Simulation summary

According to r2SCAN, the (11-20) surface of KHS (R3m) (4.9 Å film) has a calculated lowest direct band-gap energy E_dir of 3.836 eV.

According to HISS, the (010) surface plane of orthorhombic cesium tribromide (Pnma, #62) (slab thickness = 13.1 Å) has a calculated lowest direct band-gap energy E_dir of 4.027 eV.